Compound & Space group & Method & Result \\
\hline
ZrNi$_2$Ga$_5$ & I4/mmm, No. 139 & r2SCAN meta-GGA & lowest principal value of ρ$_e$-ph at 300 K from the r2SCAN functional 18.28 μΩ-cm; resistivity anisotropy ρ$_{max}$/ρ$_{min}$ (r2SCAN) 1.68; electrical resistivity due to phonon scattering at 77 K, calculated with Ziman's formula and the r2SCAN functional 3.51 μΩ-cm; r2SCAN relative temperature coefficient of the electron-phonon resistivity, d(ln ρ)/dT, at 300 K 0.358 % per K; τ$_{Drude}$(300 K) 12.0 fs; unscreened plasma frequency ω$_p$ from the r²SCAN functional 4.39 eV \\
Ta2WMo & Fm-3m & r2SCAN meta-GGA & lowest principal value of ρ$_e$-ph at 300 K from the r2SCAN functional 6.27 μΩ-cm; resistivity anisotropy ρ$_{max}$/ρ$_{min}$ (r2SCAN) 1; electrical resistivity due to phonon scattering at 77 K, calculated with Ziman's formula and the r2SCAN functional 0.86 μΩ-cm; r2SCAN relative temperature coefficient of the electron-phonon resistivity, d(ln ρ)/dT, at 300 K 0.368 % per K; τ$_{Drude}$ (300 K, r2SCAN) 12.3 fs; unscreened plasma frequency ω$_p$ from the r²SCAN functional 7.96 eV \\
B2 ScIr & Pm-3m & r2SCAN meta-GGA & lowest principal value of ρ$_e$-ph at 300 K from the r2SCAN functional 3.08 μΩ-cm; resistivity anisotropy ρ$_{max}$/ρ$_{min}$ (r2SCAN) 1; electrical resistivity due to phonon scattering at 77 K, calculated with Ziman's formula and the r2SCAN functional 0.49 μΩ-cm; r2SCAN relative temperature coefficient of the electron-phonon resistivity, d(ln ρ)/dT, at 300 K 0.37 % per K; τ$_{Drude}$ (300 K, r2SCAN) 126.5 fs; unscreened plasma frequency ω$_p$ from the r²SCAN functional 3.55 eV \\
Ta$_2$TcMn & Fm-3m, No. 225 & r2SCAN meta-GGA & lowest principal value of ρ$_e$-ph at 300 K from the r2SCAN functional 5.20 μΩ-cm; resistivity anisotropy ρ$_{max}$/ρ$_{min}$ (r2SCAN) 1; electrical resistivity due to phonon scattering at 77 K, calculated with Ziman's formula and the r2SCAN functional 0.60 μΩ-cm; r2SCAN relative temperature coefficient of the electron-phonon resistivity, d(ln ρ)/dT, at 300 K 0.384 % per K; τ$_{Drude}$(300 K) 42.0 fs; unscreened plasma frequency ω$_p$ from the r²SCAN functional 4.73 eV \\
LaPtGe & I4$_1$md, No. 109 & r2SCAN meta-GGA & lowest principal value of ρ$_e$-ph at 300 K from the r2SCAN functional 117.97 μΩ-cm; resistivity anisotropy ρ$_{max}$/ρ$_{min}$ (r2SCAN) 1.06; electrical resistivity due to phonon scattering at 77 K, calculated with Ziman's formula and the r2SCAN functional 25.74 μΩ-cm; r2SCAN relative temperature coefficient of the electron-phonon resistivity, d(ln ρ)/dT, at 300 K 0.343 % per K; τ$_{Drude}$ (300 K, r2SCAN) 4.4 fs; unscreened plasma frequency ω$_p$ from the r²SCAN functional 3.03 eV \\
ScNi$_2$Si$_2$ & I4/mmm, No. 139 & r2SCAN meta-GGA & lowest principal value of ρ$_e$-ph at 300 K from the r2SCAN functional 11.01 μΩ-cm; resistivity anisotropy ρ$_{max}$/ρ$_{min}$ (r2SCAN) 1.88; electrical resistivity due to phonon scattering at 77 K, calculated with Ziman's formula and the r2SCAN functional 1.99 μΩ-cm; r2SCAN relative temperature coefficient of the electron-phonon resistivity, d(ln ρ)/dT, at 300 K 0.387 % per K; τ$_{Drude}$ (300 K, r2SCAN) 11.6 fs; unscreened plasma frequency ω$_p$ from the r²SCAN functional 5.12 eV \\
ThMo$_2$B$_6$ & Immm, No. 71 & r2SCAN meta-GGA & lowest principal value of ρ$_e$-ph at 300 K from the r2SCAN functional 14.66 μΩ-cm; resistivity anisotropy ρ$_{max}$/ρ$_{min}$ (r2SCAN) 1.35; electrical resistivity due to phonon scattering at 77 K, calculated with Ziman's formula and the r2SCAN functional 1.31 μΩ-cm; r2SCAN relative temperature coefficient of the electron-phonon resistivity, d(ln ρ)/dT, at 300 K 0.474 % per K; τ$_{Drude}$(300 K) 25.0 fs; unscreened plasma frequency ω$_p$ from the r²SCAN functional 3.45 eV \\
NaTl-type LiZn & - & r2SCAN meta-GGA & lowest principal value of ρ$_e$-ph at 300 K from the r2SCAN functional 7.46 μΩ-cm; resistivity anisotropy ρ$_{max}$/ρ$_{min}$ (r2SCAN) 1; electrical resistivity due to phonon scattering at 77 K, calculated with Ziman's formula and the r2SCAN functional 1.10 μΩ-cm; phonon-limited (1/ρ)(dρ/dT) at T = 300 K 0.38 % per K; τ$_{Drude}$ (300 K, r2SCAN) 10.1 fs; unscreened plasma frequency ω$_p$ from the r²SCAN functional 8.08 eV \\